DFT results

Crystal  Symmetry  Case  Method  Remark  Ballistic conductance per width (Fermi level shifted by -0.2 eV) [G₀/nm]  Ballistic conductance per width (Fermi level shifted by -0.1 eV) [G₀/nm]  Ballistic conductance per width (Fermi level shifted by +0.1 eV) [G₀/nm]  Ballistic conductance per width (Fermi level shifted by +0.2 eV) [G₀/nm]
Ni  Fm-3m  free-standing (111) slab, 3 nm thick,, number of atomic layers: 15, T: 300 K, transport axis: [1-21]  r2SCAN on rescaled PBEsol geometries  not checked against measurements  52.7  53.6  57.8  57.3
Os  P63/mmc  free-standing 1.08 nm thick (0001) film, 5 atomic layers, with 7.7 O atoms/nm² adsorbed in an ordered layer on the top face, 300 K, current along [1-100]  r2SCAN  not checked against measurements  16.4  16.8  16.7  17.1
TaP  I41md  free-standing (001) slab, 1.14 nm thick,, 8 atomic layers thick, inequivalent surfaces, Ta-terminated top covered by an ordered oxygen overlayer at 9 atoms nm⁻², T = 300 K, current ∥ the less conductive in-plane ⟨100⟩ axis  r2SCAN  not checked against measurements  5.38  4.92  3.55  3.37